| Formula | Symmetry | Case | Method | Remark | Result |
|---|---|---|---|---|---|
| reaction NiCp(NO)* → Ni(NO)* + (Cp)* on Si-terminated NiSi2(111) precovered with 7.8 Cl per nm² | - | slab cell with a surface area of 1.15 nm² | harmonic transition-state theory on r²SCAN+rVV10//rev-vdW-DF2 | the same calculation in rev-vdW-DF2 missed its lab check on clean surfaces' barriers; an adsorbed state may be short-lived; the surface itself rearranges; the layer rearranges into a higher form than its reference, and a lower one may exist; only an estimate, as no saddle converged; may be too fast, as any rise to the separated fragments isn't counted | log10 k$_{fwd}$ (s⁻¹) at 200 °C -2.7; log10 k$_{fwd}$ (s⁻¹) at 300 °C -0.6; log10 k$_{fwd}$ (s⁻¹) at 400 °C 1.0 |
| 2-atom Pd cluster on the hydroxylated m-HfO$_{2}$ (-111) surface, with terminal and bridging OH coverages of 2.3 and 2.3 nm⁻² | - | lowest-energy isomer identified, without surface reaction | GGA-PBEsol | the same calculation in r2SCAN+rVV10 missed its lab check | binding energy per atom relative to isolated adatoms (positive = bound) -0.19 eV; ΔE for detaching one adatom to infinite separation on the surface -0.39 eV; energy per atom relative to the bulk metal 1.96 eV; cohesive energy per atom of the adsorbed cluster, including its bonding to the surface, vs. free atoms (positive = bound) 2.49 eV |
| low-cristobalite SiO$_{2}$(101) carrying 4.9 single (Q³) SiOH groups per 100 Å² | - | reaction O-SiHCl2* + H2O2 → O-SiCl2(OH)* + H2O (oxidant's insertion; following O-H* + SiHCl3 → O-SiHCl2* + HCl; the grafted Si is bonded to one O of the surface), A$_{cell}$ = 1.63 nm² | r²SCAN+rVV10 | - | pre-reaction HOMO level of the slab relative to E$_{vac}$ -8.08 eV; lowest unoccupied eigenvalue of the slab prior to the step (E$_{vac}$ = 0) -1.37 eV; E$_{HOMO}$ − E$_{vac}$ of the slab after the reaction step with any gaseous product removed -8.36 eV; E$_{LUMO}$ − E$_{vac}$ of the slab after reaction, with any gaseous byproduct removed -1.69 eV |
| amorphous phase of In-Ga-Zn-O with 2:1:2 cation stoichiometry | - | O atom (bonded to 3 In and 1 Zn; 2.82 Å from the defect) at an O vacancy holding two H (charge +2; as one H on metal and a hydroxyl; the missing O was bonded to 3 In and 1 Zn; nearest metals Zn at 1.9 Å, In at 2.1 Å, In at 2.2 Å, Ga at 3.7 Å and In at 3.8 Å) | r²SCAN | not checked against measurements; a learned potential made the glass; without the cell's charged background, about 0.2 eV higher per unit of positive charge; with the core hole its sign may differ | initial-state oxygen 1s core-electron binding energy minus its mean value in the film without defects 0.15 eV; initial-state O 1s core-level shift (CLS) from the same atom's binding energy in the pristine structure 0.50 eV |
| indium gallium oxide (amorphous, 1 In per 2 Ga) | - | O atom (bonded to 1 In and 3 Ga; 2.89 Å from the defect) at an O vacancy (charge 0; the missing O was bonded to 3 Ga; nearest metals Ga at 1.5 Å, Ga at 1.5 Å, Ga at 2.4 Å, Ga at 3.0 Å and Ga at 3.0 Å) | r²SCAN | such values missed their lab check; a learned potential made the glass | C_Q(¹⁷O) 3.77 MHz; electric-field-gradient (EFG) asymmetry η 0.74 |
| indium zinc oxide (amorphous, 1 In per 1 Zn) | - | O atom (of a hydroxyl; neighbours In at 2.17 Å (which has 5 O), Zn at 2.18 Å (5 O), In at 2.36 Å (5 O); H at 0.985 Å; 0.98 Å from the defect) at interstitial H (charge -1; as a hydroxyl; nearest metals Zn at 2.5 Å, Zn at 2.5 Å, In at 2.6 Å, In at 2.9 Å and In at 3.1 Å) | r²SCAN ΔSCF | a learned potential made the glass; it may ionize in a larger cell; metals trap two of the electrons, and in HSE06 such forms are almost never as stable as charge +1; includes a lasting rearrangement of the glass; without the cell's charged background, about 0.2 eV higher per unit of positive charge | core-electron binding energy shift ΔCEBE of O 1s from the O mean in the defect-free film 1.53 eV |
| reaction of BH$_{2}$Br with H$_{2}$ to form BH$_{3}$ and HBr in the gas phase | - | - | ωB97X-D3(BJ) | - | entropy of activation at 298 K and 1 bar (singlet pathway, from separated reactants) -113.6 J/(mol K); zero-point energy correction to the activation enthalpy from separated reactants (singlet pathway) 13.3 kJ mol⁻¹ |
| binding of H$_{2}$PO$_{4}$⁻ to [Mn(H$_{2}$PO$_{4}$)(H$_{2}$O)$_{5}$]⁺ in water to form [Mn(H$_{2}$PO$_{4}$)$_{2}$(H$_{2}$O)$_{4}$] and H$_{2}$O | - | ligand, in any protonation state: phosphate | PBE0-D3(BJ)/SMD//B3LYP-D4 with no outer waters | the same calculation in ωB97M-V/SMD missed its lab check; the method's mean absolute error on like measurements is 10.0 log units | log K for binding at 25 °C 7.0 |
| c-boron nitride | - | pair made of substitutional Mg on the B site and a missing B atom, charge -1, spin 1/2, about C1 symmetry, nucleus: Mg with 4 N at 1.86 to 1.97 Å, part of the defect, 2.81 Å from the atom with the most spin | PBEsol on HSE06 geometries | the ground state is unsure; the isotropic part lacks core polarization | isotropic hyperfine constant a(²⁵Mg) -0.03 MHz; ²⁵Mg axial hyperfine parameter b (A∥ = a + 2b) -0.10 MHz |
| CH$_{3}$CH$_{2}$OH* → CH$_{3}$CHOH* + H* on Ir(111) already carrying 7.8 × 10¹⁴ Cl adatoms/cm² | - | slab cell with a surface area of 1.03 nm² | harmonic transition-state theory on rev-vdW-DF2 | this method missed its lab check on clean surfaces' barriers; the search may have missed a lower arrangement of the layer; the barrier may be too low, as DFT didn't follow the whole path | log₁₀(k_−1/s⁻¹), reverse step, per site with θ = 1 for each reacting adsorbate, T = 300 °C 12.0; log10(s$_{r}$) at 300 °C, with s$_{r}$ the reactive sticking coefficient without blocking by the layer -6.6 |
| ruthenium aluminide (RuAl) | Pm-3m | Ti_Al + N_i defect complex, CsCl prototype, 108-site supercell, pair distance 4.51 Å, 1 common host neighbour, N coordinated by 2 Al and 4 Ru | r²SCAN | - | minimum N-Al distance 1.82 Å |
| an N vacancy near the interface of SiO2 on Si3N4 (model 2) | - | 0.4 Å into the amorphous SiO2 from interface 2, at a site bonded to 3 Si | r²SCAN | one site in one model; a metastable level in HSE06; the defect moves or rebonds away from this site; the same calculation in HSE06 missed its lab check | 0/-1 CTL referenced to the VBM of amorphous Si$_{3}$N$_{4}$ 1.32 eV |
| polar orthorhombic (Pca21) Hf0.25Zr0.75O2 with Al on 12.5% of the cation sites and compensating vacancies on 3.12% of the O sites | - | stress-free, one quasi-random Zr21Hf7Al4O62 cell, single domain, axis 1 the long one and 3 along the polarization as counted from fluorite | GGA-PBEsol | not checked against measurements; a more distorted form of the stress-free polar phase is lower | stiffness matrix element C44 71 GPa; stiffness matrix element C55 41 GPa; stiffness matrix element C66 80 GPa |
| Ta substituting for Al at the Σ5 (310)[001] symmetric tilt grain boundary in θ-CuAl2 | - | 1.1 solute atoms/nm² | r²SCAN | may include another fault beside the boundary | minimum Ta-Al distance 2.73 Å; minimum Ta-Cu distance 2.92 Å; Bader partial charge on the Ta solute -0.11 e; normal expansion relative to the clean grain boundary -0.02 Å |
| solid In2(tBu)4(C2H6NO)2 (C2H6NO has SMILES CN(C)[O-]) | - | molecular crystal, space group P-1, 2 formula units per primitive cell, hypothetical packing copied from the Ga analogue | rev-vdW-DF2 | the real compound may be bridged, and far less volatile | crystal density 1.471 g/cm3 |
| missing O atom with N added, near the boundary of amorphous SiO$_{2}$ on amorphous InGaZnO$_{4}$ | - | depth in a-InGaZnO$_{4}$ = 6.3 Å, relative to interface 2 | HISS | one site in one model; an unsure charge correction; a lower structure may be missing; includes a wider rearrangement of the stack; its depth differs with its charge; not checked against measurements | passivation reaction energy referenced to N$_{2}$ molecules, with the Fermi level at mid-gap of amorphous InGaZnO$_{4}$ (negative = exothermic) 0.72 eV; energy of reaction for passivation from NH$_{3}$ with 3/2 H$_{2}$ given off, Fermi energy at midgap of amorphous InGaZnO$_{4}$ (negative = exothermic) 1.94 eV |
| the reactant complex of the gas-phase abstraction WO2Cl2 + GeH3 → WO2Cl + GeH3Cl | - | doublet | ωB97X-D3(BJ) | - | r_W–Cl (bond cleaved in the reaction) 2.31 Å; W-Cl Mayer bond order (bond broken by the reaction) 0.97; d(Ge–Cl) for the bond formed by the reaction 3.14 Å; MBO(Ge–Cl) for the bond formed during the reaction 0.09 |
| reactant complex of the gas-phase abstraction Rh(EtCp)(cod) + OH → Rh(cyclo[CH2CH2CHCHCH2CHCHCH])(EtCp) + H2O | - | doublet; cod: 1,5-cyclooctadiene | PBE0-D3(BJ)//ωB97X-D3(BJ) | not checked against measurements | enthalpy change from the free reactants at 298 K -61.5 kJ mol⁻¹ |
| wurtzite CdS (P63mc) with Br on 2.78% of the S sites (5.5×10²⁰ cm⁻³) | - | periodic array of neutral dopants, at the undoped r2SCAN+rVV10 lattice, no spin-orbit coupling | TASK on r²SCAN geometries | not checked against measurements | impurity scattering potential for electrons (rms matrix element times cell volume) at q = 0.47 Å⁻¹ and 0.85 eV from the conduction band edge 70 eV Å³ |
| InN(10-10) surface without adsorbates | - | reaction N2H4(g) → NH2* + NH2* (dissociative adsorption; NH2 goes to the N atom and NH2 to the In atom) at two top atoms that face each other across a trough (bare In and bare N), in-plane supercell area 1.61 nm² | transition-state theory on HSE06-D3(BJ)//r²SCAN+rVV10 | r2SCAN+rVV10 missed its lab check on barriers; a barrierless path may exist | log10(rate/s⁻¹) per free site from the gas at 1 Torr, 550 °C -1.0; log10(rate/s⁻¹) per free site from the gas at 1 Torr, 700 °C -0.4; lg(k/s⁻¹), adsorbed state → TS, at 400 °C -2.7; lg(k/s⁻¹), adsorbed state → TS, at 550 °C 0.5; lg(k/s⁻¹), adsorbed state → TS, at 700 °C 2.7 |
| tetragonal strontium titanate | I4/mcm | pair made of substitutional Al on the Ti site and substitutional F on the O site, charge +1, spin 1/2, on the O site with 4 Sr and 2 Ti at a mean 2.49 Å, about C1 symmetry, nucleus: Sr with 11 O at 2.68 to 2.82 Å and 1 F at 2.94 Å, 2.72 Å from the atom with the most spin | PBEsol on HSE06 geometries | some of the distortion may be the host's own | Voronoi spin population of the atom -0.002 electrons |
| beta-silicon nitride | P6$_{3}$/m | pair made of Si on the N site and substitutional Ti on the Si site, charge +3, spin 1, on the N site with 3 Si at a mean 1.74 Å, about Cs symmetry, nucleus: Si with 4 N at 1.67 to 1.88 Å and 1 Si at 2.50 Å, 2.95 Å from the atom with the most spin | DD-PBE0 on HSE06 geometries | - | Voronoi spin population of the atom 0.003 electrons |
| MgZnSe$_{2}$ | P-4m2 | substitutional Ir on the Mg site, atomically ordered alloy | r²SCAN+rVV10 with HSE06 band edges | - | q$_{max}$ (stable charge states) 2 e; q$_{min}$ (lowest stable charge state) -1 e |
| amorphous phase of In-Ga-Zn-O with 5:1:3 cation stoichiometry | - | H atom (of a hydroxyl; nearest O at 1.002 and 1.67 Å; its O has Zn at 2.09 Å (which has 5 O), In at 2.13 Å (5 O), In at 2.49 Å (5 O)) at interstitial H (charge -1; as a hydroxyl; nearest metals Zn at 2.3 Å, Zn at 2.4 Å, In at 2.5 Å, Zn at 2.7 Å and Ga at 2.8 Å) | r²SCAN | such values missed their lab check, which had only other elements; a learned potential made the glass; the structure isn't a minimum in HSE06; it may ionize in a larger cell; metals trap two of the electrons, and in HSE06 such forms are almost never as stable as charge +1; includes a lasting rearrangement of the glass | ²H quadrupole coupling constant C_Q 0.186 MHz; electric-field-gradient (EFG) asymmetry η 0.10 |